BiTeF (P3m1, #156) by r2SCAN with spin-orbit coupling → overall share of the conduction edge's spins on one axis in r2SCAN 50 %, valley splitting of the valence edge in r2SCAN 0.000 meV